Computed values

When an O atom (bonded to 1 In and 2 Ga; 3.51 Å from the defect) at an O vacancy with one H 2.6 Å away (charge -1; as H on metal; the missing O was bonded to 2 In and 1 Ga; the metals nearest to the vacant site are Ga at 1.6 Å, In at 1.9 Å, In at 2.0 Å, Ga at 3.6 Å and In at 3.7 Å) in amorphous indium gallium oxide with an atomic In:Ga ratio of 1:1 is calculated with r2SCAN (remark: such values missed their lab check; a learned potential made the glass; metals trap two of the electrons, and in HSE06 such forms are almost never as stable as charge +1), the ¹⁷O C_Q is 5.37 MHz and the quadrupolar asymmetry is 0.36.
When interstitial B in InAl3P4 [P-43m] (an ordered alloy) is calculated with DD-RSH-CAM (remark: a lower state may be missing; a charge may not be stable; this method missed its lab check on levels), the free-to-bound emission linewidth at room temperature (hole capture in charge state 0) is 0.24 eV.
When the recoil ejection of In from the surface of bare bixbyite In2O3(111) (kick along the outward normal to the In atom, which has 5 In-O bonds to the surface and lies 0.87 Å below the highest atom, 1.78 nm² cell at 0 K, one trajectory after a recoil of 15.89 eV) is calculated with r²SCAN molecular dynamics, the restoring force on the indium atom at t = 90.52 fs is 1.57 eV/Å, the restoring force on the indium atom at t = 108.52 fs is 1.16 eV/Å, the restoring force on the indium atom at t = 126.52 fs is 0.88 eV/Å, the restoring force on the indium atom at t = 147.52 fs is 0.68 eV/Å and the restoring force on the indium atom at t = 168.52 fs is 0.54 eV/Å.
When the reaction Co(NH3)* + 2 Cl* → CoCl2(NH3)(g) at the added Co atom (originally bonded to 4 Cl) on CoCl$_2$(10$\bar{1}$4) with an extra CoCl$_2$ formula unit (1.49 nm² cell) is calculated with RPBE//r²SCAN+rVV10 (remark: not checked against measurements; its electronic state is in doubt), the E$_{des}$(etch product) is 0.45 eV.